| Formula | Case | Method | H–N bond length to the surface before the recoil [angstrom] | Bader effective charge of the struck hydrogen atom before momentum transfer [e] | Average QTAIM charge of the N atoms directly bonded to it before the impulse [e] |
|---|---|---|---|---|---|
| (0001)-oriented beta-Si3N4 with 6.0 OH plus 6.0 NH per nm² of surface | recoil ejection of H from the surface, outward normal impulse on the hydrogen atom, bound to 1 surface nitrogen atom and recessed 0.69 Å from the highest atom, 1.50 nm² simulation cell at 0 K | r²SCAN | 1.02 | 0.48 | -2.00 |